Calculated properties

low-density non-crystalline InGaZnO4 (mass density 5.24 g/cm³), Ga atom (bonded to 5 O; 3.98 Å from the defect) at an O vacancy holding one H (charge +1; as H on metal; the missing O was bonded to 1 Ga and 2 Zn; nearest metals Ga at 1.6 Å, Zn at 2.0 Å, Zn at 2.1 Å, Zn at 3.4 Å and Ga at 3.6 Å)
functional: r2SCAN
remark: such values missed their lab check; a learned potential made the glass
⁷¹Ga quadrupolar coupling constant C_Q: 10.8 MHz
quadrupolar asymmetry parameter ηQ: 0.78

Ga-Zn-O in the amorphous phase (Ga:Zn at. ratio 5:1), Ga atom (bonded to 4 O; 3.34 Å from the defect) at an O vacancy (charge +2; the missing O was bonded to 2 Ga and 2 Zn; nearest metals Ga at 2.2 Å, Ga at 2.4 Å, Zn at 2.5 Å, Zn at 2.7 Å and Ga at 3.0 Å)
functional: LAK on r²SCAN geometries
remark: such values missed their lab check; a learned potential made the glass; includes a lasting rearrangement of the glass
⁷¹Ga quadrupolar coupling constant C_Q: 15.3 MHz